rev-vdW-DF2 predicts that PbZrTe3 (space group #160) has a V/N of 32.2 Å³/atom. CHGNet 0.3.0 (machine-learned potential) predicts that Al3PN2 (space group #36) (-1.5% axial strain in the [001] direction) has an E_strained − E_unstrained of 1.072 meV atom⁻¹ and a longitudinal stress in uniaxial tension (+) or compression (−) of -1.712 GPa.